| formula | space group | case | theory | log10 of O's tracer diffusion coefficient (or its upper limit) at 1200 K with 2% of its sites empty, in dynamics under a potential corrected by DFT [cm²/s] | log ionic conductivity of O (or its upper limit) at 1200 K with 2% of its sites empty [log₁₀ of S/cm] | activation energy of O's diffusion with 2% of its sites empty, in dynamics under a potential corrected by DFT [eV] |
|---|---|---|---|---|---|---|
| NaTaO3 | R-3c | element: O, temperature: 1200, vacancies: 2 | PET-MAD corrected by r2SCAN+U, by classical dynamics | -7.55 | -1.97 | 0.70 |
| CaBi2O4 | #12 | element: O, temperature: 1200, vacancies: 2 | PET-MAD corrected by r2SCAN+U, by classical dynamics | -6.06 | -0.41 | 1.53 |
| YBi3O6 | #161 | element: O, temperature: 1200, vacancies: 2 | PET-MAD corrected by r2SCAN, by classical dynamics | -5.41 | -0.03 | 0.68 |
| hexagonal YGaO3 | #185 | element: O, temperature: 1200, vacancies: 2 | PET-MAD corrected by r2SCAN, by classical dynamics | -7.81 | -2.26 | 1.34 |